WC run on Pb₂ZnS₂Se (Cmc2₁, #36) finished: directionally averaged hole effective mass (harmonic mean) = 0.768 mₑ
GGA-PBEsol run on Co2Pt3Pd2 (C2/m), spins alternating (010) planes finished: mean atomic volume = 13.8 Å^3/atom
r2SCAN+D3(BJ)-ATM run on Ba₂Si₃O₈ (P2₁, #4), -0.75% biaxial strain in the (001) plane finished: frequency of the lowest Γ-point optical mode (negative values denote imaginary frequencies) = 56.75 cm-1
r²SCAN run on Co₄Ag₃ (R-3m, #166), +0.75% uniaxial strain along [11-20] finished: average DOS within approximately ±0.2 eV of the Fermi level = 0.599 states/eV per atom, spin polarisation near the Fermi level = -58.04 %, largest local magnetic moment (spin contribution) = 1.996 Bohr magnetons, strain energy = 0.370 meV per atom, stress along the uniaxial loading direction (positive for tension) = 1.160 GPa
GGA-PBEsol run on Pt6InGe (Fmmm) finished: mean atomic volume = 15.6 Å^3/atom
LC-ωPBE run on NaTlAu₂I₄ (I222, #23) finished: theoretical lowest direct band-gap energy E_dir = 7.835 eV
GGA-PBEsol run on FeAg12In3 (P4/mmm) finished: theoretical bandgap = 0.00 eV
evGW0@PBEsol run on Pb₂Al₂O₅ (Immm, #71) finished: theoretical bandgap = 3.61 eV
r2SCAN+D3(BJ) run on C₃H₉ClSi (P2₁/m, #11), at 2 GPa finished: directionally averaged hole effective mass (harmonic mean) = 1.580 mₑ
r²SCAN run on V₂Co₃ (Cmcm, #63) finished: average DOS within approximately ±0.2 eV of the Fermi level = 0.961 states/eV per atom, arithmetic mean of the Voigt and Reuss shear moduli = 67.98 GPa, polycrystalline Young's modulus (Hill) = 186.5 GPa, ν_VRH = 0.371, longitudinal wave speed cL in a polycrystal = 6.347 km/s, aggregate shear-wave velocity VS = 2.872 km/s
rVV10 run on HfPt₂Se₅Te (P3m1, #156) finished: average DOS within approximately ±0.2 eV of the Fermi level = 0.176 states/eV per atom
HSE run on PdSe2 (Pa-3), +2% uniaxial strain along [010], other dimensions held finished: theoretical bandgap = 0.00 eV [experiment: unstrained PdSe2 (distorted pyrite-type orthorhombic, Pbca): band gap = 0.4 eV]
HSE run on ordered Sc₀.₂₅In₀.₇₅N (P-43m, #215) finished: theoretical lowest direct band-gap energy E_dir = 2.093 eV, arithmetic mean of the Voigt and Reuss shear moduli = 54.37 GPa, polycrystalline Young's modulus (Hill) = 145.0 GPa, c11 = 184.4 GPa, c12 = 125.7 GPa, c44 = 82.07 GPa
PBEsol+DMFT run on NbAg₂ (P6/mmm, #191), +1.12% shear strain between [0001] and [1-100] finished: theoretical bandgap = 0.00 eV
LDA (VWN) run on Ti3Al4 (I4/mmm) finished: average DOS within approximately ±0.2 eV of the Fermi level = 0.802 states/eV per atom
HSE run on Sn₂BO₃Br (P321, #150), on the lattice of Pb2BO3Br finished: B0 = 25 GPa
DFT-LDA run on FeSnPb (Ima2, #46), spins ferromagnetic finished: average DOS within approximately ±0.4 eV of the Fermi level = 0.803 states/eV per atom, spin polarisation near the Fermi level = -37.54 %, largest local magnetic moment (spin contribution) = 2.353 Bohr magnetons
SevenNet-0 (machine-learned potential) run on Pb₂CdTe₃ (I4/mmm, #139) finished: frequency of the lowest Γ-point optical mode (negative values denote imaginary frequencies) = -39.42 cm-1
SG4 run on TiV2W (Immm) finished: mean atomic volume = 14.5 Å^3/atom
r²SCAN run on Y₂AgZn₄Ga₃ (P-4m2, #115) finished: B0 = 88 GPa
r2SCAN+D3(BJ) run on ordered Cd₀.₂Hg₀.₄Zn₀.₄Se (R3m, #160) finished: formation energy = -0.54 eV atom⁻¹
PET-OMat-S (machine-learned potential) run on Zr₂PdNiCu₂In₂ (P-4m2, #115) finished: arithmetic mean of the Voigt and Reuss shear moduli = 43.57 GPa, polycrystalline Young's modulus (Hill) = 117.2 GPa, c11 = 198.8 GPa, c12 = 66.42 GPa, c13 = 111.9 GPa, c33 = 156.5 GPa
SevenNet-l3i5 (machine-learned potential) run on IrNi₆Cu₅ (Immm, #71) (remark: without LO-TO splitting) finished: ω_max(Γ) = 265 cm-1
r2SCAN+D3(BJ) run on monoclinic AlNbO4 (C2/m), +1.5% uniaxial strain along [010] (remark: doubtful) finished: effective mass of electrons = 1.32 mₑ